With r2SCAN shifted to the HSE06 gap, we obtain for Cs2Cu2Si8O19 (space group P21/m) a direct-transition absorption onset at α = 1 × 10⁴ cm⁻¹ of 4.70 eV, a calculated absorption onset relative to the band gap of 0.01 eV, a direct-transition absorption onset at α = 10 × 10⁴ cm⁻¹ of 4.70 eV, an α at 589 nm (direct transitions only) of 0.00 per μm and a maximum theoretical PV efficiency for a 0.5-micrometer-thick absorber (direct absorption only) of 0.0 %.

Calculations on Fe4Rh5Au (space group P4/mmm) with DFT (r2SCAN) yield a σ_abs/V for a small spherical nanoparticle in water at λ = 400–700 nm of 10 μm²/μm³ and a σ_abs/V for a small spherical nanoparticle in water at λ = 700–1350 nm of 3.8 μm²/μm³.

Calculations on ZrRhPdGa (space group I-4m2) with DFT (r2SCAN) yield an Im ε_inter at ħω = 3 eV of 20 and an Im ε_inter at ħω = 5 eV of 13.

With DFT (r2SCAN), we obtain for Rh3Ge (space group I4/mcm) an atomic volume of 14 Å³/atom.

With r2SCAN+rVV10, we obtain for BaIn2ThTe4 (space group P2/m) a calculated minimum direct band gap with spin-orbit coupling of 0.42 eV.

Calculations on Ba2Mn3As2O2 (space group I4/mmm) with DFT (r2SCAN) yield a d ln M/d ln V of 0.24 and a B of 63.2 GPa.

Calculations on VPd6Cu (space group P4/mmm) with DFT (r2SCAN) yield an absolute value of eQV_zz/h at the copper nucleus of 3.39 MHz and a highest Cu NQR frequency of 1.69 MHz.

Calculations on Zr2CrPd9 (space group P4/mmm) with DFT (r2SCAN) yield a mean Zr Bader volume of 12.3 Å3, a mean Cr Bader volume of 11.4 Å3 and a mean Pd Bader volume of 16.9 Å3.

Calculations on CsCoScCl6 (space group C2) with r2SCAN+U+rVV10 yield an atomic volume of 31 Å³/atom.

With DFT (r2SCAN), we obtain for burpalite (Na2CaZrSi2O7F2) an electron occupation of the 2p subshell per fluorine atom of 5.7 and a centre of gravity of the occupied F 2p states with respect to the top of the valence band of -2.37 eV.

Calculations on LaCo2Ru (space group R-3m) with DFT (r2SCAN) yield a bulk modulus B_0 of 108 GPa.

With r2SCAN+rVV10, we obtain for NaNpCl5 (space group C2/c) a shortest Np–Cl bond length of 2.55 angstrom and a shortest Na–Cl bond length of 2.74 angstrom.

Calculations on La4RhAsTe2 (space group P2/m) with r2SCAN+rVV10 yield a net spin moment of 0.1 Bohr magnetons per atom.

Calculations on RhPdZn2 (space group Fm-3m) with DFT (r2SCAN) yield a λ at the reflectance dip of 610 nm and a dip reflectance of 52 %.

With DFT (r2SCAN), we obtain for shimazakiite-4O (calcium pyroborate) a hole effective mass along [010] of 5.0 m₀, a m_h* along a of 9.2 m₀ and a hole effective mass along c of 26 m₀.

Calculations on BaTa2Nb2O6 (space group P4/mmm) with DFT (r2SCAN) yield a ρλ along the worst axis of 27.4 ×10⁻¹⁶ Ω m².

Calculations on CaYPdCu (space group Amm2) with DFT (r2SCAN) yield a shortest Pd–Cu bond length of 2.66 angstrom, a shortest Y–Cu bond length of 2.95 angstrom and a shortest Ca–Cu bond length of 3.01 angstrom.

With r2SCAN+rVV10, we obtain for C24H32Br2N4O6 (space group P-1) a conduction-band effective mass of 8.30 m₀.

With DFT (r2SCAN), we obtain for Pt3InB (space group R-3m) a DOS at the Fermi level of 0.25 per eV per atom.

Calculations on SrCu2(TeO3)2Cl2 (space group P21) with DFT (r2SCAN) yield a m_e* (8° from a*) of 2.6 m₀, an electron effective mass along b of 6.6 m₀ and an effective electron mass at 8° to the c direction of 9.0 m₀.

Calculations on BaAgBSe3 (space group C2/m) with hybrid DFT (HSE06) yield a calculated energy gap of 1.8 eV.

With r2SCAN+rVV10, we obtain for Cs2SiOS2 (space group P-1) an electron effective mass m_n* (density of states) of 0.44 m₀, an electron effective density of states (Nc) at 300 K of 7.3e+18 cm^-3, a splitting between the lowest and second-lowest conduction bands of 0.76 eV, an effective hole mass of 9.3 m₀, a hole DOS mass m_dh of 11 m₀ and an effective density of states for holes at T = 300 K of 9.3e+20 cm^-3.

With DFT (r2SCAN), we obtain for LaPd5Al2 (space group Immm) a shortest Pd–Al bond length of 2.40 angstrom and a shortest La–Pd bond length of 3.25 angstrom.

With DFT (r2SCAN), we obtain for ordered Ba0.25Sr0.75Zn (space group P4/mmm) a DOS at the Fermi level of 0.64 per eV per atom.